optB88-vdW//rev-vdW-DF2 run on adsorbed cyclo[CH(SiI3)CHCHCHCH] on the Ru/Si-terminated CsCl-type RuSi(110) surface (remark: the same calculation in rev-vdW-DF2 missed its lab check) finished: adsorption energy (negative if bound) = -1.55 eV, formation energy (against HI(g), SiH4(g), CH4(g) and H2(g)) = 2.16 eV
HSE06-D3//r2SCAN+rVV10 run on BF3 adsorbed on amorphous SiO2 with 4.1 OH per nm², coverage 0.69 per nm², intact (remark: the same calculation in r2SCAN+rVV10 missed its lab check; one small patch, and a learned potential made the glass; the surface is metastable, as it has a lower form; at best metastable, as a reacted form is lower in r2SCAN+rVV10) finished: adsorption energy (negative if bound) = -0.72 eV